Within r²SCAN on HSE06 geometries, a Fe$_\text{Si}$ center in beta-silicon nitride (charge -1, spin 5/2, about Cs symmetry, nucleus: N with 2 Si at 1.68 Å and 1 Fe at 1.89 Å, 1.89 Å from the atom with the most spin, mean of 2 alike) is found to have a C$_{Q}$(¹⁴N) of -1.13 MHz and a net spin within the atom's Voronoi cell of 0.184 electrons.